Calculated properties

the fourth transition state in the aqueous cleavage of the Sn-O bond of Sn(OH)3-OSn(OH)3 (a cluster model of SnO2) by HF2⁻, no further explicit waters, etchant at 1 mol/L, a path on which the metal first binds the new group; at this point: Sn-O breaks | B3LYP-D4/C-PCM | Sn-O distance (bond to the leaving group): 3.414 Å | magnitude of the imaginary frequency: 68 cm-1
second intermediate along the reaction coordinate for Sn–O cleavage by HF2⁻ in water (SnO2 modeled as a Sn(OH)3-OSn(OH)3 cluster), 6 further explicit waters, etchant at 1 mol/L, a path on which the metal first binds the new group; at this point: with the bond whole and a new group other than water on the metal | B3LYP-D4/C-PCM | Sn-O distance (bond to the leaving group): 2.130 Å